v2-sregTM gives Ba2In7Sn [P-4m2, No. 115] (uniaxially strained by -0.5% along [110]) (remark: doubtful) a DOS within ~0.2 eV of EF of 0.292 states/eV per atom. GGA-PBEsol gives Mn4AgC2As [P-6m2] a volume per atom of 11.2 Å3/atom. GGA-PBEsol gives C13H11Br2N2Sb [Cm, No. 8] (pressure: 8 GPa) a total (electronic + ionic) dielectric constant of 6.7. HSE gives InGa6As5Sb2 [Imm2, No. 44] a calculated band gap Eg of 0.48 eV. SCAN+rVV10 gives Sc3Pt2Ga [Immm] (+1% biaxial strain in the (010) plane) a DOS within ~0.2 eV of EF of 0.514 states/eV per atom. r²SCAN gives ordered CdSn0.5Ge0.5As2 [Ama2, No. 40] a density ρ of 5.454 g cm⁻³, an average nearest-neighbor distance of 2.523 Å, an a-axis length of 8.559 Å, a b-axis length of 8.534 Å and a cell parameter along the c axis of 11.94 Å. r²SCAN predicts that Al2NbVO8 [Pmma, No. 51] (-1.2% biaxial strain parallel to (001)) (remark: doubtful) has an electron effective mass of 3.77 m_e. GGA-PBEsol predicts that ordered Mg0.4Cd0.4Zn0.2S [P1, No. 1] (P1 ordered phase, 50% dissimilar pairs) has a volume per atom of 22.7 Å3/atom. HSE06+D3(BJ) gives PdNb2Se6 [C2/m, No. 12] a DOS within ~0.2 eV of EF of 0.127 states/eV per atom. r²SCAN gives SrLa4Mg [P4/mmm, No. 123] a bulk elastic modulus of 23 GPa. r²SCAN gives Mn4SnSe8 [R-3m] (no spin) an a-axis length of 6.815 Å, a cell parameter along the c axis of 21.04 Å, a density ρ of 5.712 g cm⁻³ and an average nearest-neighbor distance of 2.450 Å. GLLB-SC gives ordered PbZnS0.5Se1.5 [P3m1, No. 156] a direction-averaged hole mass mh (harmonic mean) of 0.577 m_e. HSE gives PbZrP2O8 [C2/m, No. 12] a formation enthalpy of -2.63 eV per atom. optB88-vdW gives MnPtAg2 [P4/mmm, No. 123] (pressure: 2.5 GPa) a calculated band gap Eg of 0.00 eV. r²SCAN predicts that Lu2RhCuGe4 [Amm2, No. 38] (-3% [010] uniaxial strain, lateral dimensions fixed) has a DOS within ~0.2 eV of EF of 0.264 states/eV per atom, an elastic strain energy of 7.697 meV/atom and a uniaxial normal stress (compression negative) of -4.104 GPa. HSE06+D3(BJ) predicts that a 2D sheet of zinc indium selenide (ZnIn2Se4) (same cell size and shape as ZnIn2S4) (remark: doubtful: this k-mesh is coarse for a metal) has an E_vac − EF of 6.28 eV. MS0 gives TaV3Ni4 [Pmm2, No. 25] a volume per atom of 12.3 Å3/atom. rev-vdW-DF2 gives HfZrO4 [P-4m2] a volume per atom of 11.2 Å3/atom. r2SCAN+rVV10 gives Mo3TiTe8 [C2/m, No. 12] (remark: doubtful: it includes the strain energy of another functional's geometry) a formation enthalpy of -0.35 eV per atom. r2SCAN+D3(BJ) gives C4H4I2CdN2 [C2/c, No. 15] (remark: without LO-TO splitting) a highest-frequency Γ mode without LO–TO splitting of 3213 1/cm. PET-OMat-S (machine-learned potential) predicts that FeTi2Te4 [C2/m, No. 12] has a formation enthalpy of -0.51 eV per atom. AM05 gives Rh2Al3 [P-3m1, No. 164] (remark: doubtful: it includes the strain energy of another functional's geometry) an energy relative to the I4/mmm phase of 81.97 meV/atom. GGA-PBEsol gives URh2Si2 [P4/nmm, No. 129] a bulk elastic modulus of 191 GPa. HSE gives NbNi2Al5 [I4/mmm] a formation enthalpy of -0.60 eV per atom.